Simulation summary

BaSrIrMg (R3m), (0001) plane strained biaxially by -2.4% by OFR2 → electronic DOS in a window of about ±0.2 eV centered on the Fermi energy 0.780 states/eV per atom
MgRh6Pt (C2/m) by LDA (VWN) (remark: doubtful: the average over energy may be far from the value at the Fermi level itself, and can even change the other way) → electronic DOS in a window of about ±0.2 eV centered on the Fermi energy 1.194 states/eV per atom
L12 ScIr3 (Pm-3m), at 2 GPa by HISS+SOC → electronic DOS in a window of about ±0.2 eV centered on the Fermi energy 0.738 states/eV per atom, mean magnitude of the group velocity on the Fermi surface 4.299 10⁵ m/s, Hill-averaged shear modulus GH 149.2 GPa, polycrystalline Young's modulus (Hill) 382.0 GPa, c11 413.3 GPa, c12 228.4 GPa
Ni2Co3Ru5 (Amm2), Amm2 order with 60% unlike pairs by PBEsol (remark: doubtful: the average over energy may be far from the value at the Fermi level itself, and can even change the other way) → electronic DOS in a window of about ±0.2 eV centered on the Fermi energy 1.360 states/eV per atom